Calculated properties

We ran Boltzmann equation in r2SCAN, with Ir's mass set to 102.9 on orthorhombic ReIrSi<sub>3</sub> (Pbcn) (temperature: 300, mass of: Ir, mass: 102.9) and found that its share of κ<sub>lat</sub> due to interband phonon tunnelling at 300 K (r2SCAN, Boltzmann equation, mass substitution on one element) is 7.00 %, its r2SCAN BTE 4ph share of heat-carrying phonon scattering at T = 300 K with mass substitution on one element is 7.0 %, its κ-weighted median phonon MFP at 300 K with mass substitution on one element (Boltzmann transport, r2SCAN meta-GGA) is 59.6 nm, its lattice thermal conductivity along the a axis at 300 K from the Boltzmann transport equation in r2SCAN with the atomic mass of one element changed is 5.49 W/m-K, its phonon thermal conductivity along the b axis at T = 300 K from r²SCAN Boltzmann transport calculations with the mass of one atomic species modified is 6.02 W/m-K and its κ<sub>ph</sub> ∥ c (300 K, phonon BTE, DFT-r2SCAN, modified mass for one element) is 7.59 W/m-K.
When tetragonal CuAuAl<sub>2</sub>Te<sub>4</sub> (I-4) (temperature: 300) is calculated with derived from AMSET without the carriers' screening of phonons (r2SCAN's bands fitted to HSE06's, with spin-orbit coupling), and from the phonons' Boltzmann equation (r2SCAN+rVV10), the ZT at optimal n-type doping (T = 300 K, calculated κ<sub>L</sub>) is 0.12.
We ran r2SCAN on HfPdAu (I4mm) and found that its net magnetization is 0.00 μB per atom.
When orthorhombic platinum diiodide (Pnnm) (temperature: 600, bands: hse06, carriers: electrons, doping: 19) is calculated with perturbation theory (r2SCAN), the ion-clamped dielectric constant passed to AMSET is 5.8.
When cubic Ba<sub>2</sub>AuP (Fm-3m) is calculated with HSE06, the E<sub>f</sub> is -0.95 eV atom⁻¹.
When the (03-1) triclinic Sc<sub>9</sub>Ti<sub>4</sub>N<sub>14</sub> surface (P-1) is calculated with r2SCAN, the surface energy per unit area is 1.29 J/m^2.
We ran r2SCAN on perovskite mercury titanate (R-3c) and found that its calculated VBM–CBM gap is 1.83 eV.
When orthorhombic BaBi<sub>3</sub>O<sub>4</sub>SeI (Pmn2<sub>1</sub>) is calculated with r2SCAN, the average volume per atom is 22.9 Å3/atom.